Computed values

learned potential, on a structure that it relaxed and DFT didn't predicts that a (100) slab of PdSbAs (No. 198) has an O adsorption energy from a machine-learned potential (geometry optimized with that potential, not DFT) of 1.28 eV, an OH adsorption energy from a machine learning potential (structure relaxed with that potential, not DFT) of 0.31 eV and a MLIP-predicted ΔE_O* − ΔE_OH* on a structure relaxed with the MLIP only of 0.97 eV.